First-principles data

* hydrogenated amorphous silicon-carbon alloy (a-SiC:H) with 42 at.% H (model composition Si40C44H60), reaction Si-Si + H2 → Si-H + H-Si of one molecule with one Si-Si bond, at one 2.29 Å bond picked for a low transition state, with the attacked Si bonded to 2 C and 2 Si, and the leaving Si to 1 H, 2 C and 1 Si at angles of 94°, 107° and 116° to the bond, before the molecule comes: r2SCAN+rVV10 (remark: the glass is a bond-switching model) net atomic charge on the attacked Si (Bader) 1.54 e, leaving Si Bader charge 1.61 e
* adsorbate-free Mo (110) facet, C atom (in CH2O; bonded to 2 H and O, and to 2 Mo of the surface) of the adsorbed product of the step OMe* → H2C=O* + H* (earlier: OMe is adsorbed alone), θ = 0.89 nm⁻²: r2SCAN ΔSCF on r2SCAN+rVV10 geometries (remark: not checked against measurements; the product may have lower forms) core-level C 1s binding-energy shift (relative to C bonded to 3 H and O in gaseous MeOH, after adding the adsorbate-free surface's work function) -2.60 eV, initial-state part of the C 1s shift (relative to C bonded to 3 H and O in gaseous MeOH, after adding the adsorbate-free surface's work function) 1.59 eV, final-state (screening) part of the C 1s shift (relative to C bonded to 3 H and O in gaseous MeOH, after adding the adsorbate-free surface's work function) -4.19 eV
* a-In–Ga–Zn–O with cation ratio In:Ga:Zn = 2:1:2, O atom (bonded to 1 Ga and 3 Zn; 3.35 Å from the defect) at an O vacancy (charge 0; the missing O was bonded to 1 In and 3 Zn; nearest metals Zn at 1.5 Å, Zn at 1.6 Å, In at 2.0 Å, Zn at 3.1 Å and Ga at 3.6 Å): HSE06 on r2SCAN geometries (remark: such values missed their lab check; a learned potential made the glass) ¹⁷O quadrupolar coupling constant C_Q -3.43 MHz
* delta-Pd2Al3 (space group No. 164): LAK (remark: not checked against measurements) ρ₀λ product along a (constant mean free path approximation) 13.1 ×10⁻¹⁶ Ω m², ρλ along the c axis at constant λ 20.1 ×10⁻¹⁶ Ω m², product of bulk resistivity and electron mean free path, averaged over current directions, with constant mean free path 14.9 ×10⁻¹⁶ Ω m²
* RuCl adsorbed on Al-terminated RuAl(100) precovered with 5.6 C per nm², 1.07 nm² cell: rev-vdW-DF2 (remark: this method missed its lab check on clean surfaces; the surface itself rearranges; the layer rearranges into a higher form than its reference, and a lower one may exist) formation energy w.r.t. Ru(s) + HCl(g) + H2(g) -1.33 eV, weakening of adsorption relative to the clean surface (positive if weaker) -0.87 eV
* splitting of adsorbed Ta(NH2)Cl2 into adsorbed Ta(NH)Cl2 and one hydrogen adatom on the nitrogen-terminated (10-11) plane of epsilon-phase TaN: optB88-vdW//rev-vdW-DF2 (remark: this method puts whole depositions too far uphill) surface reaction energy ΔE, each adsorbate in its own cell -1.45 eV
* A-type lanthana, O monovacancy, at the O site with 6 La neighbors (average distance 2.73 Å), spin moment 0 μB in the 0 charge state and 1 μB in the -1 charge state: r2SCAN meta-GGA (remark: one charge is never the lowest (negative U); one charge would lose its carrier to a band; the host also self-traps holes; such values missed their lab check) spectral width of the emission at T = 0 K (h⁺ capture, initial q = -1) 0.46 eV
* wurtzite-type Al0.67Sc0.33N doped with titanium on 4.17% of the cation sites and carbon on 4.17% of the anion sites, relaxed lattice parameters and positions (zero stress), one Al30Sc16Ti2C2N46 SQS, no configurational averaging: r2SCAN meta-GGA ε_⊥^S (static, E ⊥ c) 9.98, clamped static relative permittivity along the c axis 14.04
* gaseous Al(CH3)2Cl, partial pressure 10 Pa in 100 Pa of N2: ωB97M-V//PBE0-D3(BJ) (remark: not checked against measurements) equilibrium monomer fraction at 100 °C (log10, fraction of formula units) -2.0, equilibrium monomer fraction at 200 °C (log10, fraction of formula units) -0.2, equilibrium monomer fraction at 300 °C (log10, fraction of formula units) 0.0, equilibrium monomer fraction at 400 °C (log10, fraction of formula units) 0.0
* bare TiN(100) slab, reaction [C5H7O2]* + Mo(NMe2)4 → NMe2* + [C5H7O2]Mo(NMe2)3* (Mo(NMe2)4 = tetrakis(dimethylamido)molybdenum) at a full inhibitor layer of acetylacetone (enol) (bound by Hacac → C5H7O2* + ½ H2; 3.4 per nm²), less one molecule per cell,, 1.78 nm² periodic slab model: rev-vdW-DF2//r2SCAN+rVV10 (remark: not checked against measurements; other bonds change too) ΔE, separated reactants → adsorbed products 0.60 eV
* SiClN(C(CH3)(NCH3))(CH3) adsorbed on Si-terminated NiSi2(111): RPBE//rev-vdW-DF2 (remark: the same calculation in rev-vdW-DF2 missed its lab check) E_f vs. CH4(g), NH3(g), SiH4(g), HCl(g) and H2(g) 4.52 eV
* CoSi2(111) (bare, Si-Co-Si termination), C atom (bonded to O and S, and to Co of the surface) of intact adsorbed COS, θ = 0.91 nm⁻²: r2SCAN ΔSCF on r2SCAN+rVV10 geometries (remark: its lab check passed, but had no case like this; at best metastable, as a reacted form is lower) binding energy of the C 1s photoemission line (zero at the Fermi level, calibrated using one measured line) 285.54 eV